formula; case; functional; remark; smallest bonded Ru–Al distance [angstrom]; length of the longest ruthenium–aluminum bond [angstrom]; minimum bond distance r_min(Ru–Ru) [angstrom]; largest bond length d(Ru–Ru) [angstrom]; Ru–Ti(ads) bond length [angstrom]
clean RuAl(110); "surface Ru atom (bonded to 6 Al and 4 Ru, and to Ti of the adsorbate; 0.1 Å below the adsorbate-free surface's top heavy atom) beside intact adsorbed TiBr4, coverage 1.00 × 10¹⁴ cm⁻²"; r2SCAN+rVV10; "partly dissociated, with a bond stretched by over 18%; at best metastable, as a reacted form is lower"; 2.56; 2.63; 2.85; 2.95; 2.11